Simulation summary

| compound | space group | theory | remark | V6RhNi–Ta6RhNi mixing energy (Pm-3 endmembers as reference) [meV atom⁻¹] |
|---|---|---|---|---|
| Ta3V3RhNi | R3 | LAK | doubtful: it includes the strain energy of another functional's geometry | 26.12 |